Computed values

crystal	space group	functional	cell length a [Å]	unit cell dimension c [Å]	calculated density [g cm⁻³]	⟨dNN⟩ [Å]
TaNbC2	R3m	GGA-PBEsol	3.097	16.16	11.06	2.201